DFT results

Crystal  Symmetry  Functional  Density of states within about 0.4 eV of the Fermi level [states/eV per atom]
V₄N₂PAs  P-6m2  r²SCAN  0.709